DFT results

Crystal & Symmetry & experimental value & Method & Result \\
\hline
AcCuNb₂O₇ & I4̄m2 & - & hybrid DFT (HSE06) & theoretical direct gap Eg^dir 1.06 eV \\
LiLaGe & P63mc & - & DFT (PBE) & formation energy -0.67 eV per atom \\
NaLaGe & Pnma & - & DFT (r2SCAN) & bulk modulus K 43 GPa \\
ThPaHf₃P₅ & P6₃mc & - & the learned potential PET-MAD, at its own relaxed structure and not DFT's & volume after relaxation with a machine learning potential 20.10 A^3/atom; E_f (MLIP energies, MLIP-relaxed geometries) -1.486 eV per atom; ΔE_MLIP vs. competing phases (all phases MLIP-relaxed) 65 meV atom⁻¹ \\
Li₃TaO₄ & P2/c & - & DFT (r2SCAN) & calculated density 5.92 g/cm^3; cohesive energy 5.71 eV per atom \\
Be2SiO4 & I-42d & Be2SiO4 (R-3): formation enthalpy = -2149.3 kJ/mol, or -3.1823 eV/atom (298.15 K) & DFT (r2SCAN) & formation energy -2.94 eV per atom \\
TiCl₂F & P4₂/mmc & - & HSE06+D3 & mean atomic volume 20.0 A^3/atom \\
KCuSe & P6₃/mmc & - & optB86b-vdW & formation energy -0.71 eV per atom \\
Fe₂HfN₂ & P3̄m1 & - & DFT (r2SCAN) & magnetization M 0.00 μ_B/atom \\
Ta₇Nb₃Ir₃Pt₇ & Pmm2 & - & DFT (PBE) & calculated density 17.65 g/cm^3; decomposition energy ΔEd (compound minus competing phases) 26 meV atom⁻¹; cohesive energy 7.55 eV per atom; density of states at the Fermi level 0.90 per eV per atom \\
Cu₂IrO₃ & C2/m & - & DFT (r2SCAN) & formation energy -0.63 eV per atom \\
Ra₂MgMoO₆ & R3̄m & - & r2SCAN+rVV10 & formation energy -2.85 eV per atom \\